DFT results

| Compound | Space group | System | Theory | Remark | Result |
|---|---|---|---|---|---|
| L21 Co₂GaNb (100) surface | - | outermost layer a half layer of Co, subsurface NbGa | r2SCAN meta-GGA | - | mean in-plane tensile surface stress 3.0 N/m |
| BiO₄Ta | #2 | neutral oxygen monovacancy (VO), 2i site at (0.49, 0.11, 0.18), O-rich conditions | r2SCAN meta-GGA | - | formation enthalpy 4.25 eV |
| Ga8Ge | Fmmm | (010) surface, ending in 3 Ga over Ga2Ge | r2SCAN meta-GGA | - | mean in-plane tensile surface stress 0.7 N/m |
| LaMoO₄ (100) surface | #63 | outermost layer LaMoO₄, subsurface LaMoO₄, from the bulk band edges | HSE06 hybrid DFT | - | EA 3.05 eV |
| Se₂Si | #14 | silicon on the selenium site (SiSe), crystallographic site 4e, x/a = 0.16, y/b = 0.03, z/c = 0.2 | r2SCAN+rVV10 with HSE06 band edges | - | E(0/+1) - E_VBM 0.52 eV; E_CBM - E(0/+1) 2.57 eV; E(−1/0) - E_VBM 2.06 eV; E_CBM - E(−1/0) 1.03 eV; E(−2/−1) - E_VBM 2.65 eV; E_CBM - E(−2/−1) 0.44 eV |
| F₆MnNi (0001) surface | #148 | outermost layer a half layer of Ni, subsurface 3 F | r2SCAN+U | - | outward relaxation of surface Ni atoms relative to the slab center -2.12 Å |
| tetragonal YC2 | I4/mmm | dilute P solute | r2SCAN meta-GGA | it replaces C; with a chemical potential of 0.0 eV for the replaced atom | solution enthalpy referenced to the pure solute element 0.77 eV |
| GeO₅Sr₃ | #130 | germanium self-interstitial (Geᵢ), at the chemical potential limit most favorable to the defect | r2SCAN with HSE06 band edges | further charges may be stable | formation energy at the VBM for charge state -2 12.50 eV |
| Ta0.222Mo0.778Si2 | P6222 | random alloy | r2SCAN meta-GGA | Its Ta was calculated without spin, though such an ion may have a moment. In our three tests the state with spin was the lower, so these values may be a wrong state's | average Ta–Si nearest-neighbor distance 2.64 Å; average Mo–Si nearest-neighbor distance 2.63 Å |
| CaTe2O5 | P21/c | O vacancy, site 4e at 0.48 0.61 0.09 | HSE06 hybrid DFT | further charges may be stable | E(0/+2) - E_VBM 2.36 eV; E_CBM - E(0/+2) 2.35 eV |
| PbCl2-type Cl₂Eu (011) surface | - | outermost layer Cl, subsurface Cl and Eu | r2SCAN+rVV10 | - | surface energy γ 0.45 J/m^2 |
| Ba₂NdO₆Sb | #148 | antimony on the neodymium site (SbNd) | r2SCAN with HSE06 band edges | 4f levels left out | E(0/+2) - E_VBM 2.95 eV; E_CBM - E(0/+2) 2.77 eV; E(−2/0) - E_VBM 4.52 eV; E_CBM - E(−2/0) 1.20 eV; E(−4/−2) - E_VBM 4.56 eV; E_CBM - E(−4/−2) 1.16 eV |